compound; space group; functional; remark; result
rhombohedral RbN3 (rubidium azide); R-3m; mBEEF; doubtful; orientationally averaged effective hole mass (harmonic average) 2.549 mₑ
Ga2BP3; Imm2; r²SCAN; -; orientationally averaged effective hole mass (harmonic average) 0.245 mₑ
trigonal SnSiSSe3; P3m1; SCAN; -; orientationally averaged effective hole mass (harmonic average) 0.529 mₑ
tetragonal TaHf2YO8; I-4m2; r2SCAN+D3(BJ); doubtful; orientationally averaged effective hole mass (harmonic average) 2.405 mₑ
orthorhombic AlIn4SbP4; Imm2; r²SCAN; -; "orientationally averaged effective hole mass (harmonic average) 0.190 mₑ; highest zone-center phonon frequency of the computed cell 416.0 cm-1; alloy formation enthalpy from the Imm2 parent compounds In4AlSb5 and In4AlP5 28.24 meV per atom"
orthorhombic Hg3K3Rb3TeSe2; Imm2; r²SCAN; doubtful; orientationally averaged effective hole mass (harmonic average) 0.719 mₑ
Rb2LuSbTe4; P2/m; PBEsol; doubtful; orientationally averaged effective hole mass (harmonic average) 0.361 mₑ
hexagonal SnHgS2; P6_3mc; MS2; -; orientationally averaged effective hole mass (harmonic average) 0.994 mₑ
orthorhombic CdAuCsTe2; Cmme; r²SCAN; -; orientationally averaged effective hole mass (harmonic average) 0.620 mₑ
In4Al4PAs7; R3m; PBEsol+D3; -; orientationally averaged effective hole mass (harmonic average) 0.177 mₑ
orthorhombic ZnHgCdTe3; Pmm2; PBEsol; doubtful: the gap is so narrow that the bands may be inverted; orientationally averaged effective hole mass (harmonic average) 0.060 mₑ
orthorhombic Al2InP2Sb; Imm2; SCAN+rVV10; -; orientationally averaged effective hole mass (harmonic average) 0.371 mₑ
cubic SnZnCs2Cl6; Fm-3m; r²SCAN; -; orientationally averaged effective hole mass (harmonic average) 0.629 mₑ
trigonal GaCu2ScO4; P-3m1; r²SCAN; doubtful; orientationally averaged effective hole mass (harmonic average) 2.304 mₑ
rhombohedral Cu2MgTe2; R-3m; TASK; -; orientationally averaged effective hole mass (harmonic average) 0.411 mₑ
Al4PAs2Sb; P-42m; GAM; -; "orientationally averaged effective hole mass (harmonic average) 0.236 mₑ; Voigt–Reuss–Hill shear modulus 40.59 GPa; aggregate Young's modulus Y (VRH) 99.58 GPa; elastic stiffness coefficient c11 99.62 GPa; elastic stiffness coefficient c12 41.04 GPa"